Calculated properties

crystal; symmetry; system; functional; remark; result
inverse Heusler Fe2CoSi; F-43m; -; HISS; doubtful: the run may have ended in a false, metastable or unconverged electronic or spin state; lowest optical phonon at the zone centre (negative if imaginary) -380.9 cm⁻¹
Ti3RuAg4; P4/mmm; -; PBEsol; -; lowest optical phonon at the zone centre (negative if imaginary) 67.02 cm⁻¹
ZrS3; P21/m; under uniaxial strain of +2.25% in the [100] direction, other dimensions fixed; r2SCAN+D3(BJ); -; lowest optical phonon at the zone centre (negative if imaginary) 81.68 cm⁻¹
Ga2Al2As3Sb; Amm2; -; PET-MAD-S 1.6 (machine-learned potential); -; "lowest optical phonon at the zone centre (negative if imaginary) 50.71 cm⁻¹; mean lattice thermal conductivity at 300 K 27.80 W/(m K); mean lattice thermal conductivity at 300 K with a single isotope of each element 28.31 W/(m K)"
VMo3; Immm; -; r2SCAN; -; "lowest optical phonon at the zone centre (negative if imaginary) 185.2 cm⁻¹; electron-phonon coupling constant λ 0.252; electrons' mean free path at 300 K 17.84 nm"
TiSnPtSe6; P312; at 6 gigapascals; r2SCAN+rVV10; -; lowest optical phonon at the zone centre (negative if imaginary) -77.41 cm⁻¹
Al2InGa2As5; Cm; -2.4% isotropic strain within the (010) plane; HSE06; -; lowest optical phonon at the zone centre (negative if imaginary) 56.98 cm⁻¹
L21 Ni2MgSb; -; -; HSE06; -; lowest optical phonon at the zone centre (negative if imaginary) 105.4 cm⁻¹
BaYBS4; C2/m; on the lattice of BaBiBS4; r2SCAN; -; "lowest optical phonon at the zone centre (negative if imaginary) -76.88 cm⁻¹; mean electronic relative permittivity 4.856; long-wavelength refractive index (mean over directions) 2.204"
CClF3; Cmc21; at 4 gigapascals; MACE-MPA-0+D3(BJ) (machine-learned potential); -; lowest optical phonon at the zone centre (negative if imaginary) 73.26 cm⁻¹
BaCu2As2; P4/mmm; lattice parameters set to BaPd2As2 values; PBEsol; -; lowest optical phonon at the zone centre (negative if imaginary) 64.68 cm⁻¹
MgAuCuGa; F-43m; -; PBEsol; -; lowest optical phonon at the zone centre (negative if imaginary) 84.48 cm⁻¹
HfTiN2O; I4mm; -0.8% biaxial strain in the (110) plane; r2SCAN; -; "lowest optical phonon at the zone centre (negative if imaginary) 172.7 cm⁻¹; mean electronic relative permittivity 6.361; long-wavelength refractive index (mean over directions) 2.522"
MoNi2; Fd-3m; lattice parameters set to NbNi2 values; HSEsol; doubtful; lowest optical phonon at the zone centre (negative if imaginary) 79.57 cm⁻¹
NbWV4; F-43m; lattice parameters set to MnWV4 values; r2SCAN; -; lowest optical phonon at the zone centre (negative if imaginary) 179.7 cm⁻¹
rock-salt ZrC; Fm-3m; under uniaxial strain of +1% in the [111] direction; rev-vdW-DF2; -; lowest optical phonon at the zone centre (negative if imaginary) 417.9 cm⁻¹
half-Heusler HfNiPb; -; -; PET-OMat-S (machine-learned potential); -; "lowest optical phonon at the zone centre (negative if imaginary) 136.5 cm⁻¹; mean lattice thermal conductivity at 300 K 13.43 W/(m K); mean lattice thermal conductivity at 300 K with a single isotope of each element 13.53 W/(m K)"
NbN; Pm-3m; lattice parameters set to NbO values; optB88-vdW; -; lowest optical phonon at the zone centre (negative if imaginary) 172.0 cm⁻¹
Mg2TiO4; P-3m1; -; MACE-MPA-0 (machine-learned potential); -; lowest optical phonon at the zone centre (negative if imaginary) 75.01 cm⁻¹
WPt2Cu; P4/mmm; +1.5% biaxial strain in the (100) plane, other dimensions held; HSE06; -; lowest optical phonon at the zone centre (negative if imaginary) 97.47 cm⁻¹
W4Mo3; R-3m; -; MACE-MPA-0 (machine-learned potential); -; lowest optical phonon at the zone centre (negative if imaginary) 136.1 cm⁻¹
Fr2AgGaF6; Fm-3m; -; r2SCAN; -; lowest optical phonon at the zone centre (negative if imaginary) 61.97 cm⁻¹
zinc-blende SiGe; -; sheared by +2.4% between the [001] and [110] axes; Tersoff (force field); -; lowest optical phonon at the zone centre (negative if imaginary) 439.8 cm⁻¹
YCd2AsO6; R3; -; HISS; -; lowest optical phonon at the zone centre (negative if imaginary) 86.11 cm⁻¹
Ga4PAs2Sb; I-4; under uniaxial strain of -2% in the [110] direction; PBEsol; -; lowest optical phonon at the zone centre (negative if imaginary) 68.97 cm⁻¹
anti-ReO3 Cu3N; -; +2.25% isotropic strain within the (001) plane; PET-OMat-S (machine-learned potential); -; lowest optical phonon at the zone centre (negative if imaginary) 92.15 cm⁻¹
Cd4SSe2Te; R3m; -2% isotropic strain within the (10-10) plane; r2SCAN; -; lowest optical phonon at the zone centre (negative if imaginary) 21.71 cm⁻¹
Si3GeC6; Cm; +1.5% isotropic strain within the (100) plane; PBEsol; -; lowest optical phonon at the zone centre (negative if imaginary) 141.0 cm⁻¹
CdP2; Pna21; -2.4% isotropic strain within the (001) plane; r2SCAN; -; lowest optical phonon at the zone centre (negative if imaginary) 56.61 cm⁻¹
Mo3Ni2; C2/m; -; r2SCAN; -; lowest optical phonon at the zone centre (negative if imaginary) 129.9 cm⁻¹
SnSe; P3m1; -; rVV10; doubtful: it relaxed to a cell whose proportions differ from the given one's by over 8%; lowest optical phonon at the zone centre (negative if imaginary) 128.6 cm⁻¹
NaYAs2O7; C2; under uniaxial strain of -2% in the [100] direction; r2SCAN; -; "lowest optical phonon at the zone centre (negative if imaginary) 43.12 cm⁻¹; mean electronic relative permittivity 2.906; long-wavelength refractive index (mean over directions) 1.705"